Simulation summary

Compound & Functional & Remark & Interfacial cleavage energy [J/m^2] & Adhesion energy Wad (capped at twice the metal's surface energy) [J/m^2] & Contact angle θ [degrees] \\
\hline
NiAl(110) deposited on LiF(110) & r²SCAN+rVV10 & this method failed a lab check: a work of adhesion's change between two substrates & 0.62 & 0.62 & 134 \\